Compound; Functional; Remark; log10 of the reverse reaction rate per site in s⁻¹ at unit coverages and 300 °C; log10 of the reaction probability per incident gas molecule at 300 °C
I transfer from adsorbed SiI3OC(CH3)(CHC(CH3)(O)) to the Si-terminated IrSi(011) surface (lattice constants b < a < c) to give SiI2OC(CH3)(CHC(CH3)(O))* and I*; harmonic transition-state theory on RPBE//rev-vdW-DF2; the barrier may be too low, as DFT didn't follow the whole path; -3.6; -6.6